First-principles data

Compound  Symmetry  Case  Functional  Remark  Result
CsF3Na2  Immm  (010) face, thickness t = 9.1 Å  r²SCAN  -  ionization potential 6.44 eV
Al5HfNi  P4/mmm  Ni_{i} (q = 0) defect, 28-atom simulation cell, with respect to the elemental phases  GGA-PBEsol  -  ΔEf -0.66 eV
Pt3Si6Ti  P3m1  -  r²SCAN  -  atomic volume 16.1 Å³ per atom
N6Sc5Y  P4/mmm  Hf_{Sc} defect (site 2 of 3), 1 of 20 replaced  r²SCAN  doubtful  substitution energy -0.52 eV
OSSe6Si4  Cm  -  BEEF-vdW  doubtful: it includes the strain energy of another functional's geometry  energy relative to the composition-weighted average of Si2SSe3 and Si2OSe3 in their C2/m forms -3.130 meV per atom
Hf2NZr  Pnna  -  GGA-PBEsol  -  lowest Γ-point phonon frequency excluding acoustic modes (imaginary reported as negative) 67.86 cm-1
L12 Rh3Ta  -  Sn_{Ta} defect, 1 of 8 replaced  WC  -  mean density of states in a window of roughly ±0.4 eV centred on EF 0.672 states/eV per atom
ordered BaSe0.5Te0.5  Pmmn  (010) face, thickness t = 10.2 Å  HSE  -  E_vac − E_CBM 2.17 eV